Computed values

When monoclinic SiAsS3 (C2/m) is calculated with r²SCAN+rVV10 shifted to the HSE06 gap, the refractive index at 589 nm (at 18° from a) is 2.78, the refractive index at 589 nm (at 24° from c) is 3.38 and the refractive index at 589 nm (along b) is 3.47.
We ran r2SCAN on Sc5CoPd2 (Pbam) and found that its plasma frequency is 1.97 eV, its rms Fermi velocity is 2.15 ×10⁵ m/s, its resistivity times mean free path is 29.4 ×10⁻¹⁶ Ω m², its lowest plasma frequency is 1.53 eV, its highest plasma frequency is 2.54 eV and its resistivity times mean free path along best axis is 18.4 ×10⁻¹⁶ Ω m².